Simulation summary

Formula	Space group	Theory	Remark	Result
VSe2	P-3m1	TPSS	-	density of states within about 0.2 eV of the Fermi level 0.518 states/eV per atom; mean Fermi velocity 3.579 10⁵ m/s; spin polarisation near the Fermi level -1.76 %; largest spin moment on one atom 0.688 μB
IrCuAl4	Cmmm	GGA-PBE	-	volume 17 Å³/atom
ordered Mg0.5Cd0.25Zn0.25Te	Cm	GGA-PBEsol	-	calculated smallest direct gap 1.244 eV
ordered Rb0.5K0.5AlBr4	Cmmm	r2SCAN+rVV10	without LO-TO splitting	highest zone-center phonon 328 cm-1